DFT results

At the SCAN+rVV10 level, Ga4InAs2N2Sb [Cm, monoclinic] shows a density of states within about 0.4 eV of the Fermi level of 0.092 states/eV per atom. According to AM05, ZrHfN2 [P-3m1, trigonal] has a volume of 11.5 Å³ per atom. At the DFT-PBEsol level, KLiS [P4/nmm] shows a volume of 20.9 Å³ per atom. According to HSE06+D3, InSiS3 [P-31m, trigonal] (biaxially strained by -1% in the (0001) plane) has a lattice constant a of 6.126 Å, a lattice constant c of 6.728 Å, a density of 3.631 g/cm³, a mean distance to the nearest neighbour of 2.227 Å, a shortest distance from In to its first shell of neighbours of 2.647 Å and a longest distance from In to its first shell of neighbours of 2.647 Å. At the DFT-HSE06 level, ErGeS [P4/nmm, tetragonal] shows a calculated band gap of 0.00 eV. At the PBE0 level, Mg2SrH6 [P4/mmm, tetragonal] shows a calculated band gap of 4.44 eV. At the r²SCAN+D3(BJ)-ATM level, Mo2BaK2O8 [R-3m, rhombohedral] (-1% axial strain in the [1-100] direction) shows a mean electronic relative permittivity of 2.948 and a long-wavelength refractive index (mean over directions) of 1.717. According to DFT-HSE06, W2VNb [P4/mmm, tetragonal] has a volume of 15.5 Å³ per atom. At the DFT-HSE06 level, Cd2Sb2O7 [C2/m, monoclinic] shows a bulk modulus of 88 GPa. According to DFT-HSE06, Fe4Ca2B4ON [Cmmm, orthorhombic] has a density of states within about 0.4 eV of the Fermi level of 0.256 states/eV per atom, a spin polarisation near the Fermi level of -26.98 % and a largest spin moment on one atom of 2.583 μB. At the DFT-r2SCAN level, GaAsS4 [I-4] (at 4.5 GPa) shows a lowest optical phonon at the zone centre (negative if imaginary) of 107.1 cm⁻¹, a mean electronic relative permittivity of 6.466, a long-wavelength refractive index (mean over directions) of 2.543 and a birefringence (extraordinary less ordinary index) of 0.114. At the HISS level, InLiHf2 [P4/mmm, tetragonal] shows a volume of 19.7 Å³ per atom.